* 4H-silicon carbide (P6_3mc), Ni_i, 4H polytype, charge +2, spin 1, about C3v symmetry, nucleus: Ni with 6 C at 2.08 to 2.26 Å and 6 Si at 2.15 to 2.56 Å, part of the defect and with the most spin: DD-PBE0 on HSE06 geometries (remark: transition-metal guests' couplings missed their lab check; the orbital term is left out, and may be large) ⁶¹Ni anisotropic hyperfine interaction constant b (A_∥ = a + 2b) 0.89 MHz
* SrAuIn (Pnma), relaxed using the r2SCAN functional, b the shortest axis and c the longest: DFT (PBEsol) average carrier speed at the Fermi level 5.53 ×10⁵ m/s
* the reaction Ir(cyclo[CCHCHCHCH])(cod)* → Ir(cod)* + cyclo[CCHCHCHCH]* on Ir(111), cod: 1,5-cyclooctadiene: harmonic transition-state theory on optB88-vdW//rev-vdW-DF2 (remark: the same calculation in rev-vdW-DF2 missed its lab check on barriers; the saddle has no imaginary mode on a rigid slab) base-10 logarithm of the forward reaction rate constant in s⁻¹ at 200 °C 7.9, base-10 logarithm of the forward reaction rate constant in s⁻¹ at 300 °C 8.8, base-10 logarithm of the forward reaction rate constant in s⁻¹ at 400 °C 9.5, log10 of the reverse reaction rate per site in s⁻¹ at unit coverages and 300 °C 12.4
* zinc-blende SiGe (F-43m), S on Si's site, an ordered alloy, net spin 0 μB at charge +2 and 1 μB at charge +1: HISS (remark: such values missed their lab check) E_em^vert (e⁻ capture, initial q = +2) 0.67 eV, vertical optical ionization energy, electron to the conduction band, initial charge state +1 0.74 eV, vertical emission energy for recombination of a valence band hole with the defect in charge state +1 0.61 eV, vertical excitation energy from the VBM to the defect level, initial charge state +2 0.68 eV
* amorphous GeO2 network, reaction Ge-O + H2 → Ge-H + H-O of one molecule with one Ge-O bond, at a typical Ge–O–Ge linkage of 132°, breaking bond 1.75 Å, target Ge bonded to 4 O, leaving O to 2 Ge: PBE0-D3(BJ) on r²SCAN+rVV10 geometries (remark: a learned potential made the glass; reducing the cations instead may be far more favourable) calculated E_LUMO − E_HOMO at Γ for the TS cell 5.16 eV, calculated supercell band gap at Γ in the product state 5.48 eV
* the reaction Rh(C2H4)(Cp)* → Rh(C2H4)* + (Cp)* on Al/Rh-terminated RhAl(110): rev-vdW-DF2 (remark: this method missed its lab check) activation energy from the adsorbed reactant 0.41 eV
* the asymmetric 27.8° grain boundary (2 -8 7)/(-10 4 1) (Σ13) in fluorite AuAl2: DFT (PBEsol) (remark: not checked against measurements; may depend on the cell's size) γ_GB 0.9 J m-2
* hydrogenated amorphous silicon-carbon alloy (a-SiC:H) with 42 at.% H (model composition Si40C44H60), reaction Si-CH3 + NH3 → Si-NH2 + CH4 of one molecule with one Si-CH3 bond, 3 typical bonds, averaged: r²SCAN+rVV10 (remark: this method missed its lab check on reaction energies; the glass is a bond-switching model) ΔE_r (free gas + empty glass → reacted glass + free gaseous byproduct, < 0 if favorable) -0.75 eV
* Ge(001)–SiO2 interface, Ge atom (bonded to 2 O at 1.76 to 1.78 Å and 2 Ge at 2.47 Å; 0.6 Å into the Ge from the interface) in a stack: hybrid DFT (HSE06) (remark: one small model of the interface) ground-state IAO charge of Ge 0.94 e
* Mo3Al (Pm-3n), site-exchange disorder, degree of long-range order η = 0.75, 1 for perfect order, 0 for a random alloy, no lattice vibrations, isotropic average: LDA + Kubo-Greenwood on PBEsol geometries (remark: not checked against measurements) residual resistivity ρ_0 116 μΩ cm
* the 180° domain wall on (31-40) in wurtzite ZnO, an IDB* with a kink every 3½ cells, whose step moves those kinks, at +3% biaxial strain across the polar axis: r²SCAN+rVV10 (remark: not checked against measurements) σ_DW 159.2 mJ/m², Peierls barrier of the domain wall per unit area 38.9 mJ/m², electric field at which the barrier to whole-wall motion vanishes at 0 K 11 MV/cm, polarization change across the domain wall 143.5 μC cm⁻²
* indium phosphide (F-43m), In vacancy at the undissociated screw dislocation, Burgers vector 1/2⟨110⟩, line along ⟨110⟩, core structure: glide set, reconstructed with a double period, one defect per 16.7 Å of line: HSE06 on r²SCAN geometries (remark: the same calculation in r2SCAN missed its lab check in Si; a neighbour fills the vacancy at the core or in the bulk) E_b to the dislocation (E_b > 0 attractive), E_F − E_VBM = 0.55 eV 1.62 eV, E_b to the dislocation (E_b > 0 attractive), E_F − E_VBM = 1.25 eV 1.66 eV
* bare WC(0001), ending in W versus methylated amorphous SiO2 (a model of SiOCH), with 2.8 Si-CH3 and 1.4 OH per nm², initial uptake of bis(ethylcyclopentadienyl)ruthenium after the inhibitor aniline (100 Pa; a full layer wherever it stays), precursor at 10 Pa: transition-state theory on rev-vdW-DF2//r²SCAN+rVV10 (no better than guessing on published processes) (remark: this method missed its lab check on sticking probabilities; first steps on ideal surfaces, not a film's selectivity; one patch of a glass that a learned potential made; the limits are for a further step that takes 1 s or no time; the slab may have a lower form; this approach missed its lab check on selectivity; uptake on SiOCH is rough; uptake on WC(0001) may be too high) lower limit of the base-10 logarithm of the rate of uptake on WC(0001) relative to that on SiOCH at 150 °C 8.4, upper limit of log10 of the uptake rate on WC(0001) over that on SiOCH at 150 °C 11.3
* [MoO2(C3H4O3)(OH)(H2O)]⁻(aq), distorted octahedral, singlet, ligand bound by 1 alcohol O and 1 carboxyl O; ligand, in any protonation state: L-lactate: B3LYP-D4/C-PCM with no outer waters max. harmonic vib. freq. 3841 cm-1
* lone Cu adatom on an Mo-doped Cu(111) surface (1/4 of top-layer sites substituted): r²SCAN+rVV10 (remark: not checked against measurements; the added element's arrangement is assumed) activation energy for adatom hopping along the easiest direction 0.345 eV, adatom–surface atom exchange barrier, E_ex 0.558 eV
* CH3C(CH)OH(ads) on NiSi(111) with Ni/Si termination: rev-vdW-DF2 smallest bond length between C of the adsorbate and Si of the surface 1.94 angstrom, r(C–H) within the adsorbate 1.10 angstrom, largest C-C bond length inside the adsorbate 1.54 angstrom, r(C–O) within the adsorbate 1.48 angstrom, r(O–H) within the adsorbate 0.98 angstrom
* electron-induced dipolar dissociation of gaseous GaCl(NH2) into Cl⁻ and Ga(NH2)⁺: B2GP-PLYP-D3(BJ)//ωB97X-D3(BJ) (remark: not checked against measurements) thermochemical threshold at 0 K 7.43 eV
* bare NiAl (110) substrate, C atom (bonded to H and 2 O, and to Ni of the surface) of intact adsorbed HCOOH, at a coverage of 1.08/nm²: RPBE ΔSCF on r²SCAN+rVV10 geometries (remark: its lab check passed, but had no case like this) C 1s core-level binding energy relative to E_F (calibrated against one experimental peak) 286.11 eV
* gaseous Cu(acac)(C2H4)⁺, doublet, cation of: (acetylacetonato)(ethylene)copper: ωB97X-D3(BJ) ZPE correction 4.498 eV
* H_i in a-In-Ga-Zn-O (In:Ga:Zn = 4:1:1), N = 174 atoms, sample 6: r²SCAN + transition-state theory (remark: a learned potential made the glass; the activation energy is too high, to judge by measurements) log10 diffusion coefficient (cm²/s) of the defect with charge +1 at T = 100 °C -19.2, log10 diffusion coefficient (cm²/s) of the defect with charge +1 at T = 200 °C -15.2, log10 diffusion coefficient (cm²/s) of the defect with charge +1 at T = 300 °C -12.7, log10 diffusion coefficient (cm²/s) of the defect with charge +1 at T = 400 °C -10.9
* diamond cubic Si (Fd-3m), N on Si's site next to interstitial O, charge 0, spin 1/2, about C1 symmetry, nucleus: Si with 4 Si at 2.35 to 2.36 Å, 3.73 Å from the atom with the most spin: r²SCAN on HSE06 geometries atomic spin population (Voronoi partitioning) 0.034 electrons
* gas-phase reaction S(OEt)2 → S(OEt) + OEt: ωB97M(2)//PBE0-D3(BJ) (remark: not checked against measurements) BDE_298 270.3 kJ mol⁻¹
* superlattice built from repeated rutile TiO2/SiO2 (110) bilayers, 3 and 1 cation planes in turn, stress-free, space group Pmmm, the ideal rutile cell's axes a ≤ b: DFT (LDA) (remark: the same calculation in PBEsol on the r2SCAN+rVV10 structure missed its lab check; functionals give different space groups) electronic contribution to the permittivity along a 6.36, ε_∞ along b 6.36, ε^∞_cc 7.71
* AlMe2(OiPr) adsorbed on Ge(100)-(2×1), with one H on each dimer atom, molecularly adsorbed at 0.78 per nm²: r²SCAN+rVV10 (remark: at best metastable, as a reacted form is lower in r2SCAN+rVV10) net Bader charge of the adsorbate -0.01 e, E_vac(after adsorption) − E_vac(before adsorption) 0.27 eV